Computed values

B at the Σ3 (111)[1-10] symmetric tilt grain boundary in bcc Mo, one solute atom per 0.69 nm² by r2SCAN (remark: not checked against measurements) => segregation energy to the free surface from an interstitial site in bulk molybdenum, solute left where cleavage leaves it (negative if bound) -1.87 eV